First-principles data

compound & space group & observed & functional & result \\
\hline
TiNb₆V & No. 65 & - & r2SCAN + spin-orbit coupling & magnetocrystalline anisotropy K 0.014 MJ/m³; magneto-crystalline anisotropy energy E_MCA 0.012 meV per magnetic atom \\
Co₂Pt₇ & No. 69 & - & r2SCAN + spin-orbit coupling & magnetocrystalline anisotropy K 0.52 MJ/m³; magneto-crystalline anisotropy energy E_MCA 0.21 meV per magnetic atom; anisotropy field 2.3 T; magnetic hardness parameter √(K/(μ₀M_s²)) 1.42; theoretical maximum energy product 65 kJ/m³ \\
Fe₂Zn & No. 164 & - & r2SCAN + spin-orbit coupling & magnetocrystalline anisotropy K 0.13 MJ/m³; magneto-crystalline anisotropy energy E_MCA 0.015 meV per magnetic atom; anisotropy field 0.21 T; magnetic hardness parameter √(K/(μ₀M_s²)) 0.27; theoretical maximum energy product 221 kJ/m³ \\
ZrCoPt2 & P4/mmm & - & r2SCAN + spin-orbit coupling & magnetocrystalline anisotropy K 0.13 MJ/m³; magneto-crystalline anisotropy energy E_MCA 0.050 meV per magnetic atom \\
FeCuSb₂ & No. 164 & - & r2SCAN + spin-orbit coupling & magnetocrystalline anisotropy K 0.74 MJ/m³; magneto-crystalline anisotropy energy E_MCA 0.36 meV per magnetic atom \\
Fe₉ZnSi₂ & No. 139 & - & r2SCAN + spin-orbit coupling & magnetocrystalline anisotropy K 1.14 MJ/m³; magneto-crystalline anisotropy energy E_MCA 0.11 meV per magnetic atom; anisotropy field 1.6 T; magnetic hardness parameter √(K/(μ₀M_s²)) 0.66; theoretical maximum energy product 655 kJ/m³ \\
VRhAs & No. 189 & - & r2SCAN + spin-orbit coupling & magnetocrystalline anisotropy K 0.29 MJ/m³; magneto-crystalline anisotropy energy E_MCA 0.079 meV per magnetic atom \\
Ti₃CoNi₂ & No. 164 & - & r2SCAN + spin-orbit coupling & magnetocrystalline anisotropy K -0.0075 MJ/m³; magneto-crystalline anisotropy energy E_MCA -0.0015 meV per magnetic atom \\
Ni₈PtGe₂ & No. 71 & - & r2SCAN + spin-orbit coupling & magnetocrystalline anisotropy K 0.20 MJ/m³; magneto-crystalline anisotropy energy E_MCA 0.055 meV per magnetic atom \\
TlCrHfSe₄ & No. 10 & - & r2SCAN + spin-orbit coupling & magnetocrystalline anisotropy K 0.0011 MJ/m³; magneto-crystalline anisotropy energy E_MCA 0.0013 meV per magnetic atom \\
LaScNi10 & Pmmm & - & r2SCAN + spin-orbit coupling & magnetocrystalline anisotropy K 0.22 MJ/m³; magneto-crystalline anisotropy energy E_MCA 0.021 meV per magnetic atom; anisotropy field 2.0 T; magnetic hardness parameter √(K/(μ₀M_s²)) 1.94; theoretical maximum energy product 14 kJ/m³ \\
FeNi₅Pt₂ & No. 139 & - & r2SCAN + spin-orbit coupling & magnetocrystalline anisotropy K -1.19 MJ/m³; magneto-crystalline anisotropy energy E_MCA -0.12 meV per magnetic atom \\
Cr(O₂)F₄ & No. 2 & - & r2SCAN + spin-orbit coupling & magnetocrystalline anisotropy K 0.59 MJ/m³; magneto-crystalline anisotropy energy E_MCA 0.34 meV per magnetic atom \\
CrMnB₂ & No. 38 & - & r2SCAN + spin-orbit coupling & magnetocrystalline anisotropy K 0.34 MJ/m³; magneto-crystalline anisotropy energy E_MCA 0.072 meV per magnetic atom \\
Fe₅Ni₆Ir & No. 71 & - & r2SCAN + spin-orbit coupling & magnetocrystalline anisotropy K 0.80 MJ/m³; magneto-crystalline anisotropy energy E_MCA 0.062 meV per magnetic atom; anisotropy field 1.2 T \\
FeCo & No. 38 & Fe0.5Co0.5 (alloy): magnetic anisotropy constant -0.0068 MJ/m³ (293 K, K1; composition in %) & r2SCAN + spin-orbit coupling & magnetocrystalline anisotropy K 0.069 MJ/m³; magneto-crystalline anisotropy energy E_MCA 0.0049 meV per magnetic atom; anisotropy field 0.072 T; theoretical maximum energy product 134 kJ/m³ \\
CrRh₃Se₄ & No. 215 & - & r2SCAN + spin-orbit coupling & magnetocrystalline anisotropy K -0.0077 MJ/m³; magneto-crystalline anisotropy energy E_MCA -0.0084 meV per magnetic atom \\
Cr₅Fe & No. 65 & - & r2SCAN + spin-orbit coupling & magnetocrystalline anisotropy K 0.048 MJ/m³; magneto-crystalline anisotropy energy E_MCA 0.0045 meV per magnetic atom; anisotropy field 0.38 T; magnetic hardness parameter √(K/(μ₀M_s²)) 0.79; theoretical maximum energy product 19 kJ/m³ \\
TiCoRuSn & No. 216 & - & r2SCAN + spin-orbit coupling & magnetocrystalline anisotropy K -0.22 MJ/m³; magneto-crystalline anisotropy energy E_MCA -0.081 meV per magnetic atom \\
V₆MnRu₅ & No. 71 & - & r2SCAN + spin-orbit coupling & magnetocrystalline anisotropy K 0.021 MJ/m³; magneto-crystalline anisotropy energy E_MCA 0.0031 meV per magnetic atom \\
Ni₂PtAl & No. 119 & - & r2SCAN + spin-orbit coupling & magnetocrystalline anisotropy K 2.56 MJ/m³; magneto-crystalline anisotropy energy E_MCA 0.40 meV per magnetic atom; anisotropy field 28 T; magnetic hardness parameter √(K/(μ₀M_s²)) 7.74; theoretical maximum energy product 11 kJ/m³ \\
Co₂CrAl & No. 123 & - & r2SCAN + spin-orbit coupling & magnetocrystalline anisotropy K 0.43 MJ/m³; magneto-crystalline anisotropy energy E_MCA 0.041 meV per magnetic atom; anisotropy field 1.3 T; magnetic hardness parameter √(K/(μ₀M_s²)) 0.90; theoretical maximum energy product 133 kJ/m³ \\
YFeCo3B & P6/mmm & - & r2SCAN + spin-orbit coupling & magnetocrystalline anisotropy K -1.32 MJ/m³; magneto-crystalline anisotropy energy E_MCA -0.16 meV per magnetic atom \\
Co4Zn3 & I4/mmm & - & r2SCAN + spin-orbit coupling & magnetocrystalline anisotropy K 0.68 MJ/m³; magneto-crystalline anisotropy energy E_MCA 0.088 meV per magnetic atom; anisotropy field 1.8 T; magnetic hardness parameter √(K/(μ₀M_s²)) 0.99; theoretical maximum energy product 173 kJ/m³ \\